{"formula": "LaRhH4", "sg": "Immm", "xc": "r²SCAN", "effective mass of electrons [m_e]": 0.21}
{"formula": "Tl3ScU2Se6", "sg": "C2/m", "xc": "r²SCAN+rVV10", "effective mass of electrons [m_e]": 1.20}